Simulation summary

Be2GeO4 (space group I-42d, tetragonal), temperature: 900, bands: hse06, carriers: electrons, doping: 19 | strained cells' stresses (r²SCAN) | longitudinal modulus CL as entered in AMSET: 329 GPa
LiRhS2 (space group P-3m1, trigonal), temperature: 300, bands: hse06, carriers: holes, doping: 19 | strained cells' stresses (r²SCAN) | longitudinal modulus CL as entered in AMSET: 133 GPa
Pb2InTaO6 (lead indium tantalate) (space group R3, rhombohedral), temperature: 300, bands: hse06, carriers: holes, doping: 19 | strained cells' stresses (r²SCAN) | longitudinal modulus CL as entered in AMSET: 189 GPa
Mg2GeO4 (magnesium orthogermanate) (space group Imma, orthorhombic), temperature: 300, bands: hse06, carriers: electrons, doping: 19 | strained cells' stresses (r²SCAN) | longitudinal modulus CL as entered in AMSET: 275 GPa
Bi2GeTe4 (space group R-3m, rhombohedral), temperature: 600, bands: hse06, carriers: holes, doping: 19 | strained cells' stresses (r²SCAN+rVV10) | longitudinal modulus CL as entered in AMSET: 62 GPa
BaP8 (space group P-1) | strained cells' stresses (r²SCAN) | longitudinal modulus CL as entered in AMSET: 79 GPa
ordered Mg0.5Zn0.5O (space group I41/amd, tetragonal), temperature: 300, bands: hse06, carriers: holes, doping: 19 | strained cells' stresses (r²SCAN) | longitudinal modulus CL as entered in AMSET: 314 GPa
SnSe2 (tin(IV) selenide) (space group R-3m, rhombohedral), temperature: 300, bands: hse06, carriers: electrons, doping: 19 | strained cells' stresses (r²SCAN+rVV10) | longitudinal modulus CL as entered in AMSET: 55 GPa